Simulation summary

With binary-encounter-Bethe (BEB) theory on Hartree-Fock orbitals with an ωB97M-V threshold, we obtain for gaseous SeO2F2 (name: difluorodioxoselenium) (remark: not checked against measurements) a maximum total electron-impact ionization cross section of 6.67 Å² and a peak position of the electron-impact ionization cross section of 112 eV.

With binary-encounter-Bethe (BEB) theory on Hartree-Fock orbitals with an ωB97M-V threshold, we obtain for gaseous BH3(AsH3) (name: (arsine)trihydridoboron) (remark: not checked against measurements) a maximum total electron-impact ionization cross section of 8.13 Å² and a peak position of the electron-impact ionization cross section of 62 eV.

Calculations on gaseous GaMe2(NMe3) (name: dimethyl(trimethylamine)gallium) with binary-encounter-Bethe (BEB) theory on Hartree-Fock orbitals with an ωB97M-V threshold (remark: not checked against measurements) yield a maximum total electron-impact ionization cross section of 19.9 Å² and a peak position of the electron-impact ionization cross section of 74 eV.

Calculations on gaseous HfH(iPr)3 (name: hydridotriisopropylhafnium) with binary-encounter-Bethe (BEB) theory on Hartree-Fock orbitals with an ωB97M-V threshold (remark: not checked against measurements; Hartree-Fock's electronic state may differ from DFT's) yield a maximum total electron-impact ionization cross section of 30.0 Å² and a peak position of the electron-impact ionization cross section of 72 eV.

Calculations on gaseous F3NO (name: trifluoramine oxide) with binary-encounter-Bethe (BEB) theory on Hartree-Fock orbitals with an ωB97M-V threshold (remark: not checked against measurements) yield a maximum total electron-impact ionization cross section of 5.54 Å² and a peak position of the electron-impact ionization cross section of 125 eV.

With binary-encounter-Bethe (BEB) theory on Hartree-Fock orbitals with an ωB97M-V threshold, we obtain for gaseous In(OEt) (name: ethoxoindium) (remark: not checked against measurements) a maximum total electron-impact ionization cross section of 11.2 Å² and a peak position of the electron-impact ionization cross section of 78 eV.

Calculations on gaseous NbI5 (name: niobium pentaiodide) with binary-encounter-Bethe (BEB) theory on Hartree-Fock orbitals with an ωB97M-V threshold (remark: not checked against measurements; its ionization threshold is unsure; Hartree-Fock's electronic state may differ from DFT's) yield a maximum total electron-impact ionization cross section of 29.8 Å² and a peak position of the electron-impact ionization cross section of 55 eV.

With binary-encounter-Bethe (BEB) theory on Hartree-Fock orbitals with an ωB97M-V threshold, we obtain for gaseous Sb(NMe2) (name: (dimethylamido)antimony) (remark: not checked against measurements; a ground state's spin is unsure) a maximum total electron-impact ionization cross section of 12.6 Å² and a peak position of the electron-impact ionization cross section of 65 eV.

With binary-encounter-Bethe (BEB) theory on Hartree-Fock orbitals with an ωB97M-V threshold, we obtain for gaseous SiCl(NH2)3 (name: triaminochlorosilane) (remark: not checked against measurements) a maximum total electron-impact ionization cross section of 13.3 Å² and a peak position of the electron-impact ionization cross section of 76 eV.

With binary-encounter-Bethe (BEB) theory on Hartree-Fock orbitals with an ωB97M-V threshold, we obtain for gaseous BF3(SMe2) (name: (dimethyl sulfide)trifluoroboron) (remark: not checked against measurements) a maximum total electron-impact ionization cross section of 12.3 Å² and a peak position of the electron-impact ionization cross section of 93 eV.

With binary-encounter-Bethe (BEB) theory on Hartree-Fock orbitals with an ωB97M-V threshold, we obtain for gaseous c-C4F8 (name: octafluorocyclobutane) (remark: its ionization threshold is unsure) a maximum total electron-impact ionization cross section of 12.3 Å².

Calculations on gaseous Zr(OtBu)3 (name: tris(tert-butoxo)zirconium) with binary-encounter-Bethe (BEB) theory on Hartree-Fock orbitals with an ωB97M-V threshold (remark: not checked against measurements; Hartree-Fock's electronic state may differ from DFT's) yield a maximum total electron-impact ionization cross section of 39.9 Å² and a peak position of the electron-impact ionization cross section of 79 eV.

With binary-encounter-Bethe (BEB) theory on Hartree-Fock orbitals with an ωB97M-V threshold, we obtain for gaseous HfCl3(NEtMe) (name: trichloro(ethylmethylamido)hafnium) (remark: not checked against measurements; Hartree-Fock's electronic state may differ from DFT's) a maximum total electron-impact ionization cross section of 22.2 Å² and a peak position of the electron-impact ionization cross section of 74 eV.

Calculations on gaseous Al(EtCp)Me (name: (ethylcyclopentadienyl)(methyl)aluminium) with binary-encounter-Bethe (BEB) theory on Hartree-Fock orbitals with an ωB97M-V threshold (remark: not checked against measurements) yield a maximum total electron-impact ionization cross section of 22.4 Å² and a peak position of the electron-impact ionization cross section of 69 eV.

Calculations on gaseous SbO(OH) (name: hydroxooxoantimony) with binary-encounter-Bethe (BEB) theory on Hartree-Fock orbitals with an ωB97M-V threshold (remark: not checked against measurements) yield a maximum total electron-impact ionization cross section of 7.13 Å² and a peak position of the electron-impact ionization cross section of 80 eV.

With binary-encounter-Bethe (BEB) theory on Hartree-Fock orbitals with an ωB97M-V threshold, we obtain for gaseous RhBr(CO) (name: bromo(carbonyl)rhodium) (remark: not checked against measurements; Hartree-Fock's electronic state may differ from DFT's) a maximum total electron-impact ionization cross section of 11.9 Å² and a peak position of the electron-impact ionization cross section of 72 eV.